[r²SCAN+SOC] Pd5Zn2Cu (I4/mmm) (remark: doubtful): average DOS within approximately ±0.2 eV of the Fermi level = 0.310 states/eV per atom
[DFT (LDA)] C3Si4Sn3 (R3m), (0001) plane strained biaxially by +1% (remark: doubtful): average DOS within approximately ±0.2 eV of the Fermi level = 0.206 states/eV per atom
[PET-OMat-S (machine-learned potential)] B2PAs (P-4m2): V/N = 12.8 Å3/atom
[Hartree-Fock] AgGaSe4Zn2 (I-42m), -2.4% [110] uniaxial strain: V/N = 26.1 Å3/atom